{"compound": "CaMoSiO₅", "space_group": "C2/c, no. 15", "system": "aluminum replacing silicon, sublattice concentration 1/4", "method": "HSE06", "remark": "doubtful: the run may have ended in a false, metastable or unconverged electronic or spin state", "calculated widest gap near the Fermi level [eV]": 1.934, "calculated gap between filled and empty levels [eV]": 0.000, "largest spin moment on one atom [μB]": 1.093}